Simulation summary

crystal; case; method; remark; result
amorphous oxide of In and Ga in the atomic ratio 1:5; "Ga atom (neighbours O at 1.81, 1.81, 1.83 and 1.91 Å; nearest metal Ga at 2.83 Å), pristine, quenched model 6"; LAK ΔSCF on r2SCAN geometries; "not checked against measurements; a learned potential made the glass"; core-level Ga 2p binding-energy shift (relative to its element's mean in the defect-free film) -0.13 eV
a-SiO2/a-InGaZnO4 stack; "Ga atom (bonded to 4 O at 1.80 to 1.92 Å; 4.8 Å from the defect's centre; 3.7 Å into the amorphous InGaZnO4 from the interface) at an O vacancy with added N (charge +5; 0.5 Å into the amorphous InGaZnO4 from the interface) in a stack"; HSE06 ΔSCF; "atoms' shifts narrowly missed their lab check; one small model of the interface; includes a wider rearrangement of the stack; an unsure alignment; atoms move off their sites; the passivant doesn't stay bonded at the defect"; core-level Ga 2p binding-energy shift (relative to the same atom without the defect) 0.63 eV
amorphous InGaZnO_x (In/Ga/Zn molar ratio 1/2/1); "Ga atom (with a share of the trapped electrons; neighbours O at 1.95, 2.01 and 2.14 Å; nearest metal Zn at 2.51 Å; 1.68 Å from the defect) at an O vacancy (charge 0; the missing O was bonded to 1 In, 1 Ga and 1 Zn; nearest metals Ga at 1.7 Å, Zn at 1.7 Å, In at 2.9 Å, Ga at 3.1 Å and Ga at 3.2 Å)"; r2SCAN ΔSCF; "not checked against measurements; a learned potential made the glass; includes a lasting rearrangement of the glass"; core-level Ga 2p binding-energy shift (relative to its element's mean in the defect-free film) -0.08 eV
amorphous Ga-Zn oxide (Ga:Zn = 2:1); "Ga atom (with a share of the trapped electrons; neighbours O at 1.85, 1.85 and 1.89 Å; nearest metal Ga at 2.38 Å; 4.75 Å from the defect) at interstitial H (charge -1; as a hydroxyl; nearest metals Ga at 2.4 Å, Zn at 2.5 Å, Ga at 2.7 Å, Zn at 2.8 Å and Ga at 2.9 Å)"; LAK ΔSCF on r2SCAN geometries; "not checked against measurements; a learned potential made the glass; metals trap two of the electrons; includes a lasting rearrangement of the glass; without the cell's charged background, about 0.2 eV higher per unit of positive charge"; core-level Ga 2p binding-energy shift (relative to its element's mean in the defect-free film) -0.55 eV